DFT results

When Ru2NiPtGeSi3 [Pm] (m/n superlattice, m = 2, n = 2) is calculated with DFT-PBE, the mean distance from Pt to its 6 nearest neighbours is 2.526 Å and the mean distance from Ni to its 6 nearest neighbours is 2.452 Å.